DFT-PBEsol run on MnP-type PdSn, r2SCAN-optimized geometry with lattice parameters b < a < c finished: mean Fermi velocity = 8.92 ×10⁵ m/s
DFT-r2SCAN run on MgO (space group Fm-3m), N on O's site next to a vacancy of O, in its lowest form at each charge (remark: not checked against measurements) finished: transition level above valence band (0/-1) = 3.66 eV, pressure coefficient of the transition level's height above the valence band (0/-1) = 8 meV/GPa, pressure coefficient of the transition level's depth below the conduction band (0/-1) = 53 meV/GPa
PBEsol on r2SCAN geometries run on CW (space group #187), Ni-for-C substitution (remark: not checked against measurements) finished: solution energy (against bulk Ni and diamond) = 5.50 eV
RPBE ΔSCF on r2SCAN+rVV10 geometries run on pristine Ru(0001), surface Ru atom (bonded to 9 Ru, and to 2 C of the adsorbate; level with the adsorbate-free surface's top heavy atom; one of 3 alike) beside the adsorbed product of the step RuCp2 → Ru(C5H5)* + C5H5*, areal coverage of 0.99 per square nanometer (remark: its lab check passed, but had no case like this; the product may have lower forms) finished: core-level Ru 3d5/2 binding energy (from the Fermi level, calibrated to one measured line) = 279.74 eV, core-level Ru 3d5/2 binding-energy shift (relative to the substrate's own line) = -0.26 eV
r2SCAN+rVV10 run on Y-doped polar orthorhombic ZrO2 (Pca2₁) with Y on 6.25% of cation sites and charge-compensating vacancies on 1.56% of O sites, single-domain (001) epitaxial film at -1% in-plane biaxial strain, single Zr30Y2O63 SQS, 1 ∥ long axis, 3 ∥ polarization defined relative to the fluorite phase finished: clamped-ion piezoelectric constant e33 = 0.63 C/m², internal-strain part of the piezoelectric constant e33 = -1.86 C/m², clamped-ion elastic constant C33 = 426 GPa
DFT-HSE06 run on HfZrO4 (space group Pc), Mn on Hf's site, net spin 3 μB at charge 0 and 4 μB at charge -1 (remark: such energies were too low in their lab check) finished: vertical emission energy if radiative (electron capture at charge 0) = 2.23 eV, vertical photoionization energy (electron release from charge -1) = 5.11 eV
rev-vdW-DF2 run on solid Cu(C9H13N2)2 (C9H13N2 has SMILES C(=C1CCC[N-]1)C1=NCCC1), molecular crystal, SG C2/c, 4 f.u./primitive cell finished: mean Cu-N bond length = 1.965 Å, shortest intermolecular C-H contact = 2.47 Å, shortest intermolecular H-H contact = 2.00 Å, shortest intermolecular N-H contact = 2.64 Å, shortest intermolecular Cu-C contact = 4.35 Å
transition-state theory on r2SCAN+rVV10 run on a-Si3N4 with 4.3 NH2/nm² and 4.3 NH/nm², reaction MoOF4 → MoOF3* + F* at a full inhibitor layer of acetic acid (bound by AcOH + NH2* → C2H3O2* + NH3; 4.3 per nm²), less one molecule per cell,, surface cell area 1.16 nm², p = 10 Pa (remark: not checked against measurements; from a constrained structure, not a true saddle; its edge-sharing tetrahedra may be unusually reactive; one patch of a glass that a learned potential made; other bonds change too; the product can fall back, so it assumes a further step that takes 1 s; the slab has a lower form; the true top may be higher; with estimated vibrations) finished: log10 of the net rate per site in s⁻¹, ignoring competing reactions (250 °C) = 1.5, log10 of the net rate per site in s⁻¹, ignoring competing reactions (400 °C) = -1.4, log10 of the net rate per site in s⁻¹, ignoring competing reactions (550 °C) = -3.5
DFT-HSE06 run on 4H-CSi (space group #186), Mo-for-C substitution, polytype 4H, h site, charge q = +2, relaxed off-site into a configuration resembling Mo_i–V_C (remark: from a small supercell, whose images affect the defect strongly) finished: distance from Mo to Si (the nearest Si among the neighbors of Mo and of its starting site) = 2.18 Å, stretching force constant between Mo and Si (the nearest Si among the neighbors of Mo and of its starting site) = 20.7 eV/Å², distance from Mo to C (the 2 nearest C among the neighbors of Mo and of its starting site) = 2.22 Å, stretching force constant between Mo and C (the 2 nearest C among the neighbors of Mo and of its starting site) = 10.6 eV/Å², distance from Mo to Si (the 2nd to 3rd nearest Si among the neighbors of Mo and of its starting site) = 2.32 Å, stretching force constant between Mo and Si (the 2nd to 3rd nearest Si among the neighbors of Mo and of its starting site) = 12.3 eV/Å²
scalar-relativistic r2SCAN run on isolated Zn⁰–Au⁰ atom pair, lowest electronic state obtained, classical binary collision, repulsive part of the potential only, energy in the centre-of-mass frame (remark: not checked against measurements) finished: momentum-transfer cross section (at 100 eV) = 4.65 Å², momentum-transfer cross section (at 300 eV) = 2.99 Å², momentum-transfer cross section (at 1000 eV) = 1.69 Å², momentum-transfer cross section (at 3000 eV) = 0.947 Å²
DFT-HSE06 run on cation-deficient wurtzite Al0.75Sc0.25N with 6.25% of cation sites vacant to compensate Zr on 18.8% of cation sites, cell and ions relaxed to zero stress, single Al24Sc12Zr9N48 SQS cell (remark: the same calculation in r2SCAN+rVV10 missed its lab check) finished: electromechanical coupling kt² = 24.1 %
rev-vdW-DF2 run on loss of one F atom from adsorbed CH3F to the surface, forming CH3* and F*, on Si-terminated TaSi2(10-12) finished: C-F distance in the transition state (breaking bond) = 1.89 Å, magnitude of the transition state's imaginary frequency (rigid slab) = 526 cm-1, net Bader charge on the adsorbate in the transition state = -0.41 e, zero-point correction to the forward barrier = -0.09 eV
DD-PBE0 on r2SCAN geometries run on extra Co atom in organosilicate low-k glass (SiCOH) with one methyl group bonded to each Si, q = 0, average of the lowest-energy sites of the cells (remark: not checked against measurements; the glass is a bond-switching model; this method may prefer other sites) finished: solution energy (against a free Co atom) = -0.12 eV
ωB97X-D3(BJ) run on gaseous AlMe2(acac), name: (acetylacetonato)dimethylaluminium finished: zero-point energy = 5.061 eV
HSE06 on r2SCAN geometries run on amorphous InGaZnO_x (In/Ga/Zn molar ratio 4/2/3), O atom (bonded to 2 In and 1 Zn; 3.55 Å from the defect) at interstitial H (charge +1; as a hydroxyl; nearest metals Zn at 2.4 Å, Zn at 2.5 Å, Ga at 2.6 Å, In at 2.7 Å and In at 2.8 Å) (remark: such values missed their lab check; a learned potential made the glass) finished: quadrupole coupling C_Q of ¹⁷O = -5.93 MHz
r2SCAN+rVV10 run on freestanding (001)-oriented HfO2 thin film 12 cation layers thick, cut from the ferroelectric orthorhombic Pca2_1 phase, polar c axis, bare surfaces, positive and negative faces defined by the polarization before relaxation (remark: not checked against measurements; the film left that phase as it relaxed, and what it became depends on the search; the phase may yet survive in DFT; a lower form may have been missed) finished: mean bond length of O bound to 2 cations (at the polarization's positive face) = 2.02 Å, mean Bader charge of O bound to 2 cations (at the polarization's positive face) = -1.27 e, mean bond length of O bound to 3 cations (at the polarization's positive face) = 2.06 Å, mean Bader charge of O bound to 3 cations (at the polarization's positive face) = -1.29 e, mean bond length of O bound to 4 cations (at the polarization's positive face) = 2.26 Å, mean Bader charge of O bound to 4 cations (at the polarization's positive face) = -1.35 e
HSE06-D3(BJ)//r2SCAN+rVV10 run on (100) silicon with a 2×1 dimer reconstruction and every dimer atom singly H-terminated, etch step (*Si)2(*SiH)SnF + HF(g) → (*Si)(*SiH)SnF2 + *SiH (HF breaking the Sn-Si back bond; Sn in place of the reacting Si atom), 1.18 nm² slab model (remark: not checked against measurements) finished: adsorption energy before reaction (negative if bound) = -0.56 eV, reaction energy (from the separated reactants to the product) = 0.16 eV
HSE06-D3(BJ)//r2SCAN+rVV10 run on native oxide of tungsten, modeled as amorphous WO3 with 4.1 OH per nm², reaction [C4H9O3P]H* + Ru(EtCp)2 → [C4H9O3P]Ru(EtCp)* + EtCpH (Ru(EtCp)2 = bis(ethylcyclopentadienyl)ruthenium) at a full inhibitor layer of butylphosphonic acid (bound by BuPO3H2 + OH* → PC4H10O3* + H2O; 1.4 per nm²), less one molecule per cell,, slab cell with a surface area of 1.46 nm² (remark: not checked against measurements; one patch of a glass that a learned potential made) finished: transition-state energy (relative to the separated reactants) = 1.12 eV, activation barrier (from the adsorbed state) = 2.61 eV, reaction energy (from the separated reactants to the adsorbed products) = 0.05 eV, reaction energy (from the separated reactants to the separated products) = 1.92 eV
rev-vdW-DF2 run on amorphous SiO2 with 4.1 OH per nm², band of the antisymmetric Si-O stretch of O bonded to two Si (one mode per cell) at the reacting site after the step O-H* + SiMe3Cl → O-SiMe2Cl* + CH4, 1.5 nm² cell (remark: not checked against measurements; one small patch, and a learned potential made the glass; the product may have lower forms) finished: infrared intensity (per cell, field normal to the surface) = 220 km/mol
DFT-r2SCAN run on zinc-blende BP (space group #216), Be-for-B substitution, q = -1 finished: distance from Be to P (the 4 nearest P) = 2.04 Å, stretching force constant between Be and P (the 4 nearest P) = 9.2 eV/Å²
PBE0-D3(BJ)//ωB97X-D3(BJ) run on gas-phase oxidative addition Mo(CH2CHCH2)Cp(CO) + HCl → MoH(CH2CHCH2)CpCl(CO) (remark: the same calculation in ωB97M-V missed its lab check on transition metals' reaction enthalpies; a species has a lower, rearranged form) finished: reaction enthalpy at 298 K = -129.3 kJ/mol
rev-vdW-DF2 run on reaction Al(CH3CH(CH2)CH3)2(dmap)* → Al(CH3CH(CH2)CH3)(dmap)* + CH3CH(CH2)CH3* on Al-terminated θ-CuAl2(001), dmap: 1-dimethylamino-2-propoxide (remark: this method puts whole depositions too far uphill) finished: reaction energy (each species adsorbed separately) = -0.36 eV
HISS run on F on O's site in amorphous In-Ga-Zn oxide (In:Ga:Zn = 2:1:1), at an O site originally bonded to Ga at 1.86 Å, Ga at 1.90 Å, In at 2.05 Å, Fermi level at the conduction band minimum, against ½F2 and ½O2 (remark: a learned potential made the glass; not checked against measurements; one site in one model; includes a lasting rearrangement of the glass) finished: formation energy (charge -1) = -0.74 eV
r2SCAN + Boltzmann transport run on hcp Ca finished: electron mean free path at 295 K, as ρλ over the phonon-limited resistivity (along a) = 20.4 nm, electron mean free path at 295 K, as ρλ over the phonon-limited resistivity (along c) = 20.3 nm, current-weighted electron mean free path at 295 K (along a) = 26.3 nm, current-weighted electron mean free path at 295 K (along c) = 24.4 nm
transition-state theory on ωB97M-V//r2SCAN+rVV10 with a CCSD(T) cluster correction run on Ge(110):Cl, reaction P(SiH3)3(g) + Cl* → P(SiH3)2* + SiH3Cl(g) (exchange with a surface group; the two bonds swap partners) at a surface Ge atom, lateral cell area of 1.36 nm² (remark: not checked against measurements; includes the strain of a crowded layer) finished: log10 of the rate of crossing the barrier in s⁻¹ (from the gas at 1 Torr, per free site, 300 °C) = -19.3, log10 of the rate of crossing the barrier in s⁻¹ (from the gas at 1 Torr, per free site, 400 °C) = -16.6, log10 of the rate of crossing the barrier in s⁻¹ (from the gas at 1 Torr, per free site, 500 °C) = -14.5, log10 of the rate constant of crossing the barrier in s⁻¹ (from the adsorbed state, 300 °C) = -11.9, log10 of the rate constant of crossing the barrier in s⁻¹ (from the adsorbed state, 400 °C) = -8.8, log10 of the rate constant of crossing the barrier in s⁻¹ (from the adsorbed state, 500 °C) = -6.4
HISS run on an O vacancy with 2 N in place of 2 O beside it near the interface of amorphous Al2O3 on amorphous In3GaZn2O8, 0.4 Å into the amorphous In3GaZn2O8 from interface 1 (remark: one site in one model; a metastable level in HSE06; includes a wider rearrangement of the stack; a broken-symmetry spin state; the same calculation in HSE06 missed its lab check) finished: transition level above valence band of amorphous In3GaZn2O8 (+3/+2) = 2.19 eV, transition level above valence band of amorphous In3GaZn2O8 (+2/+1) = 1.93 eV
a mean-field microkinetic model on optB88-vdW//rev-vdW-DF2 (worse than guessing on published processes) run on thermal atomic layer deposition of IrSi from sequential IrF6 and SiH3CH3 pulses on the silicon-terminated IrSi(011) surface (lattice parameters b < a < c), doses: 10 Pa for 2 s then 100 Pa for 10 s, with 5 s purges (remark: this model missed its lab check; depends on steps whose barriers are unknown; some by-products' volatility is assumed; saturation is unsure, as dense layers rebuild the surface; self-limited growth; the amount may depend on the film's assumed reach) finished: net Ir growth per cycle (300 °C) = 9.3 atoms/nm², net Si growth per cycle (300 °C) = 12 atoms/nm²
DFT-r2SCAN run on amorphous InGaZnO4 cooled from the melt at 270 K/ps, In atom (bonded to 5 O at 2.06 to 2.24 Å), defect-free quenched configuration #8 (remark: such values missed their lab check, which had only other elements; a learned potential made the glass; the sign means little, as η is near 1) finished: quadrupole coupling C_Q of ¹¹⁵In = 95 MHz, field-gradient asymmetry η = 0.98
rev-vdW-DF2 run on Al(CH3CH(CH2)CH3)2(acac) adsorbed on Al-terminated RuAl(100), acac: acetylacetonate (remark: this method missed its lab check on binding energies) finished: harmonic free energy of adsorption at 10 Pa (200 °C) = -1.27 eV, harmonic free energy of adsorption at 10 Pa (300 °C) = -0.92 eV, harmonic free energy of adsorption at 10 Pa (400 °C) = -0.57 eV
PBE0-D3(BJ) run on gas-phase reaction Bi(OiPr)3 + NH3 → Bi(NH2)(OiPr)2 + iPrOH (remark: not checked against measurements; the saddle lies below the separated products; the barrier from the reactants' complex may be much higher) finished: activation enthalpy at 298 K (one step, from separated reactants) = 34.0 kJ/mol, activation entropy at 298 K and 1 bar (one step, from separated reactants) = -139 J/(mol K)
CCSD(T)//PBE0-D3(BJ) run on gas-phase reaction GaMe2(NHMe) → GaMe2 + NHMe (remark: not checked against measurements) finished: bond dissociation enthalpy at 298 K = 369.0 kJ/mol
B2GP-PLYP-D3(BJ)//ωB97X-D3(BJ) run on gas-phase dissociative ionization e⁻ + SiF2(NHMe) → SiF2⁺ + NHMe + 2 e⁻ (remark: not checked against measurements) finished: thermochemical threshold energy at 0 K = 12.96 eV